First-principles data

We ran MS-B86bl on orthorhombic CMo₂N₃Zr₂ (Cmmm) and found that its volume is 11.3 Å³ per atom.

When orthorhombic BrCl₅Rb₂V₂ (Amm2) is calculated with hybrid DFT (HSE06) (remark: not the ground state; doubtful: the run may have ended in a false, metastable or unconverged electronic or spin state), the computed band gap is 0.00 eV.

We ran N12-SX on tetragonal Ba₂CdO₆W (I4/m) (2 GPa) and found that its computed smallest direct gap is 5.056 eV.

We ran DFT-LDA on trigonal CsKNa₂Te₂ (P3̄m1) and found that its formation energy is -1.03 eV per atom.

When triclinic F₅InSr (P1̄) is calculated with HLE17, the electron effective mass is 0.80 electron masses.

When monoclinic AsGePZn (Cm) is calculated with r²SCAN+SOC, the density of states within about 0.4 eV of the Fermi level is 0.069 states/eV per atom.

We ran PET-OMAD-S (machine-learned potential) on rhombohedral As₄Ir₄SSe₃ (R3) and found that its shear modulus (Hill average) is 96.19 GPa, its Young's modulus (Hill average) is 240.6 GPa, its elastic constant C11 is 279.2 GPa, its elastic constant C12 is 88.40 GPa, its elastic constant C13 is 108.7 GPa and its elastic constant C33 is 278.1 GPa.

When tetragonal PdRh₂Zr (P4/mmm) (lattice parameters set to TiRh₂Pd values) is calculated with hybrid DFT (HSE06), the computed band gap is 0.00 eV.

We ran DFT (PBEsol) on L10 CoPt (-2.4% strain applied along the [110] axis) and found that its computed band gap is 0.00 eV. Measurements on unstrained CoPt (phase not stated) find a band gap of 0 eV (metallic, no gap).

When monoclinic Co₂Cu₅Ni (P2/m) is calculated with MACE-MPA-0 (machine-learned potential), the transverse speed of sound in a polycrystal is 2.683 km/s and the elastic Debye temperature is 395.7 K.

When monoclinic As₂OSe₂ (C2/m) is calculated with HLE16, the electron effective mass is 0.52 electron masses.

When Cs2NaTaTe2Se2 (C2) is calculated with PET-OMat-S (machine-learned potential), the bulk modulus is 10 GPa.

When SrSn2Te3 (C2/m) is calculated with hybrid DFT (HSE06), the computed band gap is 1.03 eV.

We ran DFT-LDA on trigonal Ca₂MgSe₃ (P3̄m1) and found that its hole mass (harmonic mean over directions) is 0.384 m_e.

When orthorhombic AlNbTa (Imma) (lattice parameters set to NbWAl values) is calculated with DFT (PBEsol) (remark: without LO-TO splitting), the highest zone-center phonon is 537 cm⁻¹.

When trigonal Ag₂LaLiP₂ (P3̄m1) is calculated with DFT (PBEsol), the elastic constant C44 is 30.76 GPa, the Poisson's ratio (Hill average) is 0.314, the longitudinal speed of sound in a polycrystal is 4.609 km/s, the transverse speed of sound in a polycrystal is 2.400 km/s and the elastic Debye temperature is 304.9 K.